DFT results

orthorhombic TiB (Cmcm, orthorhombic) was studied in r2SCAN meta-GGA, where its density equals 4.60 g/cm³, its energy above competing phases equals 5 meV/atom, its cohesive energy equals 6.33 eV/atom and its states at Fermi level equals 0.46 per eV per atom. Experimentally, TiB (Pnma) has a density of 4.565 g/cm³ (X-ray density) and a cohesive energy of 279 kcal/mol (298 K).
Within DFT (PBE), perovskite ScErO₃ (remark: 4f moments left out) is found to have a magnetic moment of 0.00 μB per atom.